Simulation summary

compound  symmetry  case  functional  remark  result
ferroelectric lithium metatantalate  R3c, #161  Co substituting for Ta (CoTa), 1 out of 8  PBEsol+SOC  -  M_tot per cell 1.999 μ_B; largest local magnetic moment (spin contribution) 1.124 μ_B; largest magnitude of the atomic orbital moment μL 0.109 μ_B
Mo2NbSe8Ti  Pmm2, #25  P substituting for Se (PSe) (next to 1 Mo and 2 Ti), 1 out of 16  r²SCAN+rVV10  -  near-Fermi-level density of states (DOS, window half-width ≈ 0.4 eV) 0.447 states/eV per atom
Mg2SiO4 (dimagnesium silicate)  Cmc2_1, #36  Sn substituting for Si (SnSi), 1 out of 6  GGA-PBEsol  -  substitution energy E_sub 3.73 eV
Se2Te  C2/m, #12  ultrathin sheet, 2-layer slab  evGW0@r²SCAN  -  calculated bandgap energy 1.84 eV
PtCu3  I4/mmm  (100) surface, 5.6 Å film  r²SCAN  -  near-Fermi-level density of states (DOS, window half-width ≈ 0.2 eV) 0.334 states/eV per atom
Ag2Cr2S6Si  C2/m, #12  -  WC  not the ground state  calculated widest gap in the density of states around EF 0.295 eV; calculated E_gap (HOMO-LUMO) 0.295 eV
BC4CsN4  I4_1/a, #88  neutral N-on-B antisite (NB), supercell size: 40 atoms, reference: pure elements  r²SCAN  -  energy of formation 2.91 eV
HfO6PbSr2(010)  P2_1/c, #14  5.9 Å slab  r²SCAN  -  ionisation energy 5.34 eV
Ni6SnTeSe  I4mm  -  BEEF-vdW  doubtful: it includes the strain energy of another functional's geometry  ΔHf -0.19 eV per atom
Ni11SiY  C2/m, #12  neutral Y-on-Ni antisite (YNi) (next to 12 Ni, 1 Si and 1 Y), supercell size: 26 atoms, reference: pure elements  GGA-PBEsol  -  energy of formation -0.67 eV
Co3TaTi2(001)  Imma, #74  11.8 Å slab  r²SCAN  -  γ_surf 2.53 J m⁻²
Sr2OTe  Cmcm  (110) surface, 4.1 Å film  r²SCAN  -  ionisation energy 4.00 eV